DFT results

PBEsol predicts that the band of the Si-C stretch of CH3 bonded to Si (one mode per cell) at the reacting site after the step Ga(CH3)3(g) → Ga(CH3)2* + CH3* (at two bonded surface atoms (bare Si and bare Si)) on otherwise H-terminated Si(110) (supercell cross-section 1.3 nm²) (remark: not checked against measurements; the product may have lower forms; rough, from few k-points) has an IR intensity per cell summed over both in-plane directions of 5.8 km/mol. rev-vdW-DF2 predicts that the band of the Si-O stretch of OH bonded to Si (mixed with the bend of OH bonded to Si; motion of the slab's own bonds; the lower in wavenumber of 2 such; one mode per cell) at the reacting site before the step O-Hf(C5H5)2Cl* + H2O → O-Hf(C5H5)2(OH)* + HCl (earlier: HfCp2Cl2 binds at O-H and loses Cl as HCl) on α-cristobalite SiO2(101) with 4.9 single silanols per nm² (1.6 nm² cell) (remark: not checked against measurements) has an infrared band strength per cell for out-of-plane polarisation of 27 km/mol. rev-vdW-DF2 predicts that the band of the bend of NH bonded to two Si (one mode per cell) at the reacting site before the step N-HfCl3* + N2H4 → N-HfCl2(NHNH2)* + HCl (earlier: HfCl4 binds at N-H and loses Cl as HCl) on β-Si₃N₄(0001) with 6.0 NH₂/nm² and 6.0 NH/nm² (supercell cross-section 1.5 nm²) (remark: not checked against measurements) has an infrared band strength per cell for out-of-plane polarisation of 5.4 km/mol.